First-principles data

When iron impurity atoms dissolved in iridium monosilicide [Pnma] (Δμi ≤ 0 and vacancy E_f ≥ 0 as the only bounds on the rich limits, no limits from other compounds) is calculated with r2SCAN (remark: this method missed its lab check; this route is in doubt), the equilibrium Ea for Ir-vacancy-assisted diffusion from the ground-state site, Ir-rich is 4.78 eV and the activation energy for Ir-vacancy-mediated diffusion at equilibrium under Si-rich conditions, referenced to the most stable site is 3.32 eV.